α-cristobalite SiO<sub>2</sub>(101) surface with a single-silanol density of 4.9 nm⁻², reaction O-HfI3* + H2O → O-HfI2(OH)* + HI (co-reactant's ligand exchange; following O-H* + HfI4 → O-HfI3* + HI; the grafted Hf is bonded to one O and one OH of the surface), A = 1.63 nm² per surface cell
functional: transition-state theory on rev-vdW-DF2//r2SCAN+rVV10
remark: r2SCAN+rVV10 missed its lab check on barriers; the products lie above the transition state
log10 of the reaction rate per free site in s⁻¹ from the gas at 1 Torr and 200 °C: 4.3
log10 of the reaction rate per free site in s⁻¹ from the gas at 1 Torr and 300 °C: 4.0
log10 of the reaction rate per free site in s⁻¹ from the gas at 1 Torr and 400 °C: 3.8
log10 k<sub>ads</sub>→TS (k in s⁻¹) at 100 °C: 2.6
log10 k<sub>ads</sub>→TS (k in s⁻¹) at 200 °C: 4.8
log10 k<sub>ads</sub>→TS (k in s⁻¹) at 300 °C: 6.3

Si(100)-(2×1), with one OH and one H on each dimer, and every OH on the same side of the row, reaction O-H* + BCl3 → O-BCl2* + HCl (first ligand exchange), 1.18 nm² cell
functional: transition-state theory on RPBE//r2SCAN+rVV10
remark: r2SCAN+rVV10 missed its lab check on barriers
log10 of the reaction rate per free site (s⁻¹) from the gas phase at 1 Torr and 200 °C: -8.9
log10 of the reaction rate per free site (s⁻¹) from the gas phase at 1 Torr and 300 °C: -7.2
log10 of the reaction rate per free site (s⁻¹) from the gas phase at 1 Torr and 400 °C: -6.0